DFT results

| compound | space group | functional | result |
|---|---|---|---|
| SrY2Sc2O7 | I4/mmm | r²SCAN | magnetic moment per atom 0.00 μB per atom |
| Y7Au2Te2 | Imm2 | GGA-PBE | magnetic moment per atom 0.00 μB per atom |
| Na2CdTe2 | P-4m2 | HSEsol | magnetic moment per atom 0.00 μB per atom |
| Cs2MoBr2Cl4 | I4/mmm | r²SCAN+U+rVV10 | formation energy from the elements -1.63 eV atom⁻¹ |